DFT results

HSE06 ΔSCF predicts that an O atom (bonded to 3 Hf at 2.04 to 2.14 Å; 1.8 Å into the monoclinic HfO2 from the interface) in a stack of monoclinic HfO₂(001) film on an amorphous SiO₂ substrate (remark: atoms' shifts narrowly missed their lab check; one small model of the interface) has an O 1s photoemission peak shift on the binding-energy scale, measured from the mean position inside the monoclinic-phase HfO₂ of -0.09 eV.
LAK ΔSCF on r2SCAN geometries gives a Ga atom (neighbours O at 1.82, 1.82 and 1.91 Å; H at 1.58 Å; nearest metal Zn at 2.96 Å; 1.58 Å from the defect) at an O vacancy holding one H (charge +1; as H on metal; the missing O was bonded to 1 In, 2 Ga and 1 Zn; nearest metals Ga at 1.9 Å, Ga at 2.2 Å, In at 2.3 Å, Zn at 2.5 Å and Ga at 3.0 Å) in low-density a-InGaZnO₄ (ρ = 4.75 g/cm³) (remark: not checked against measurements; a learned potential made the glass; without the cell's charged background, about 0.2 eV higher per unit of positive charge) a core-electron binding energy shift ΔCEBE of Ga 2p from the Ga mean in the defect-free film of 0.18 eV.
ωB97M-V/C-PCM//B3LYP-D4 gives the cleavage of the Si–N bond of the silicon nitride cluster model Si(NH₂)₃-NH₂ by HCl in aqueous solution (with 3 extra waters treated explicitly, 1 mol L⁻¹ preassembled etchant, via an associative path other than the lowest path identified) (remark: this method missed its lab check; ωB97M-V's Si-N barriers are far below those from measured etch rates) a largest free energy barrier at 25 °C measured from the reactants or any preceding minimum of 68.5 kJ mol⁻¹.
optB88-vdW//r2SCAN+rVV10 gives the reaction O-H* + SiH3(NiPr2) → O-SiH3* + HNiPr2 (SiH3(NiPr2) = (diisopropylamino)silane) on amorphous SiO₂ film surface with an areal OH density of 4.1/nm² (1.45 nm² surface unit cell) (remark: not checked against measurements; one patch of a glass that a learned potential made; the reference surface relaxed to a lower form; the slab has a lower form) a reaction energy with the products still adsorbed, referenced to the separated reactants of -1.37 eV, an overall energy change of reaction from isolated reactants to isolated products of -0.70 eV and a reaction energy for desorption of the gaseous product of 0.67 eV.
ωB97M-V//r2SCAN+rVV10 predicts that AlMe3 adsorbed on fluorinated hexagonal La2O3(0001), with 15.0 F per nm² (molecular adsorption, coverage 0.83 nm⁻²) (remark: not checked against measurements; one of several forms of this termination; the surface is metastable, as it has a lower form) has an adsorption energy relative to ½ Al2Me6 of -0.95 eV.
RPBE gives bcc Mo Σ3 (112)[11̄0] symmetric tilt grain boundary containing Ag solute (one impurity atom per 0.73 nm²) (remark: only its sign in r2SCAN was checked against measurements) a Rice-Wang change in cleavage work per impurity atom (negative when embrittling), impurity left in place on cleavage of -1.53 eV.
ωB97M-V//ωB97X-D3(BJ) gives the ligand-exchange channel of the gas-phase TaF₅ + SiH₃N(CH₃)₂ reaction leading to Ta(N(CH₃)₂)F₄ + SiH₃F an Eckart tunneling coefficient of the highest-lying transition state at 100 °C of 1, an Eckart tunneling coefficient of the highest-lying transition state at 200 °C of 1, an Eckart tunneling coefficient of the highest-lying transition state at 300 °C of 1 and an Eckart tunneling coefficient of the highest-lying transition state at 400 °C of 1.
r2SCAN on HSE06 geometries predicts that an Au(Si)-Cᵢ pair in Si (charge -2, spin 1/2, about Cs symmetry, nucleus: Si with 1 C at 1.82 Å, 3 Si at 2.34 to 2.49 Å and 1 Au at 2.52 Å, 1.82 Å from the atom with the most spin) (remark: another electronic state than HSE06's) has a N↑ − N↓ in the atom's Voronoi cell of 0.007 electrons.